Compound; System; Functional; Remark; Result
hydroxylated monoclinic HfO2(-111) surface (2.3 terminal OH/nm², 2.3 bridging OH/nm²); O atom (bonded to C, and to Hf of the surface) of intact adsorbed HCHO, surface coverage 0.76 nm⁻²; PBEsol ΔSCF on r2SCAN+rVV10 geometries; "its lab check passed, but had no case like this; a bond of the surface opens"; "O 1s BE (vs. E_vac of the adsorbate-free surface, one-point calibration to experiment) 535.91 eV; binding energy offset of the oxygen 1s photoemission peak from the substrate's own peak 0.57 eV"
α-cristobalite SiO2(101) with 4.9 single silanols per nm²; "C atom (in C8H17FeN2; bonded to 3 H and C; C-C 1.53 Å; one of 4 alike) of the adsorbed product of the step O-H* + Fe(iPr-amd)2 → O-Fe(iPr-amd)* + HiPr-amd (iPr-amd = N,N'-diisopropylacetamidinato), coverage 0.61 per nm²"; r2SCAN ΔSCF on r2SCAN+rVV10 geometries; "not checked against measurements; the product may have lower forms"; ΔBE_initial(C 1s) vs. C bonded to 4 H in CH4(g) 0.60 eV